Simulation summary

CaUP2 in R-3m by r²SCAN → interband ε2 (3 eV) 12, interband ε2 (5 eV) 5.4
Al(SeH)Se in Pma2 by r2SCAN+rVV10 shifted to the HSE06 gap → onset of direct absorption at 1 per μm 3.88 eV, calculated onset above band gap 0.07 eV, onset of direct absorption at 10 per μm 4.37 eV, direct absorption at 589 nm 0.00 per μm, efficiency of an ideal solar cell 0.5 μm thick by direct absorption 0.1 %
La2NiSnO6 in R-3 by r2SCAN+U → energy of formation -2.8 eV/atom
RhP2 in Pnnm by r²SCAN → reflectance (450 nm) 42 %, reflectance (550 nm) 43 %, reflectance (633 nm) 43 %, reflectance (650 nm) 43 %
C19H14NP in P-1 by r2SCAN+rVV10 → nearest neighbours (C–H) 1.08 Å, nearest neighbours (C–N) 1.16 Å, nearest neighbours (C–C) 1.38 Å, nearest neighbours (C–P) 1.82 Å
SmNbO4 in C2/c by r²SCAN → mean electron mass 1.60 m_e
Cs6GaSb3 in P21/m by r2SCAN+rVV10 shifted to the HSE06 gap → calculated onset above band gap 0.27 eV, onset of direct absorption at 10 per μm 1.73 eV, direct absorption at 589 nm 17 per μm, efficiency of an ideal solar cell 0.5 μm thick by direct absorption 26.2 %
RbK2PuO5 in Immm by r²SCAN → sizes of spin moments (with spin-orbit coupling, Pu) 1.02 μB